Simulation summary

With HSE06, we obtain for tetragonal strontium palladium gold silicide SrPdAuSi2 (space group I-4m2) (+1.2% [110] uniaxial strain) a theoretical electronic band gap of 0.00 eV.

Calculations on Zr4CuAg (space group P4/mmm) (on the lattice of Zr4AuAg) with PBEsol yield a theoretical electronic band gap of 0.00 eV.